Within r2SCAN, tetragonal CuGaCl4 in No. 82 (-2% biaxial strain in the (001) plane) is found to have a strain perpendicular to the (001) plane of 1.804 %.
tetragonal Mg2ScSn in No. 123 (-1.2% biaxial strain in the (001) plane) was studied in r2SCAN, where its strain perpendicular to the (001) plane equals 0.610 %.
Within r2SCAN, orthorhombic Ag2In in No. 63 (-0.75% biaxial strain in the (001) plane) (remark: doubtful: the k-mesh, or the interpolation on it, may be too coarse) is found to have a strain perpendicular to the (001) plane of 0.763 %.
Within r2SCAN, tetragonal TaMo4 in No. 87 (+1.2% biaxial strain in the (001) plane) is found to have a strain perpendicular to the (001) plane of -0.770 %.